Simulation summary

crystal	space group	theory	remark	electron effective mass m* [m₀]
KInF2Cl2	P4/mmm	TM	-	0.39
ordered In$_{0.2}$Al$_{0.8}$P	I-4m2	DFT-LDA	doubtful	0.37
RbTl$_2$NbSe$_4$	I-42m	DFT (PBEsol)	-	0.94
Sr5Se4Te	Immm	HSE06 hybrid DFT	doubtful	0.38
MgSnF$_6$	Fm-3m	LAK	-	0.60
Tl2ZnSiTe4	I-42m	DFT (PBEsol)	doubtful: the gap is so narrow that the bands may be inverted	0.36
KTaF6	R-3m	DFT (PBEsol)	-	6.09
LaSeCl	F-43m	DFT (PBEsol)	doubtful	0.96